Computed values

compound, space group, theory, result
(NH4)2PdCl6, Fm-3m, r²SCAN+rVV10, N–H nearest-neighbor distance 1.02 Å; Pd–Cl nearest-neighbor distance 2.33 Å
CaIr4Zn8, I4/mmm, r²SCAN, C_abs/V of a small sphere in water (400–700 nm) 26 μm²/μm³; C_abs/V of a small sphere in water (700–1350 nm) 6.5 μm²/μm³